DFT results

We ran RPBE on O diffusion along the Σ9 (221)[1-10] symmetric tilt grain boundary in fcc Au (remark: the same calculation in r2SCAN missed its lab check) and found that its segregation energy from its most stable site in bulk Au (negative if bound) is -0.30 eV.